DFT results

transition-state theory on rev-vdW-DF2//r2SCAN+rVV10 predicts that the reaction N-H* + N-Sn(NMe2)3* → (N)2Sn(NMe2)2* + HNMe2 (later ligand exchange; following N-H* + Sn(NMe2)4 → N-Sn(NMe2)3* + HNMe2; the grafted Sn is bonded to one NH of the surface) on β-Si3N4(0001) with 6.0 NH2 and 6.0 NH per nm² (1.50 nm² cell) (remark: r2SCAN+rVV10 missed its lab check on barriers; may be largely strain) has a log10 of the rate constant of crossing the barrier in s⁻¹ (100 °C) of -0.9, a log10 of the rate constant of crossing the barrier in s⁻¹ (200 °C) of 1.9, a log10 of the rate constant of crossing the barrier in s⁻¹ (300 °C) of 3.8 and a log10 of the rate constant of crossing the barrier in s⁻¹ (400 °C) of 5.1.

transition-state theory on rev-vdW-DF2//r2SCAN+rVV10 gives the reaction B-O-H* + InMe3 → B-O-InMe2* + CH4 (next cycle's ligand exchange; following O-H* + BCl3 → O-BCl2* + HCl and then O-BCl2* + H2O → O-BCl(OH)* + HCl and then O-BCl(OH)* + H2O → O-B(OH)2* + HCl; the grafted B is bonded to one O of the surface) on SiO2(101) (α-cristobalite, 4.9 single silanols/nm²) (simulation box cross-sectional area: 1.63 nm2) (remark: r2SCAN+rVV10 missed its lab check on barriers) a log10 of the rate constant of crossing the barrier in s⁻¹ (from the adsorbed state, 300 °C) of 8.4 and a log10 of the rate constant of crossing the barrier in s⁻¹ (from the adsorbed state, 400 °C) of 9.0.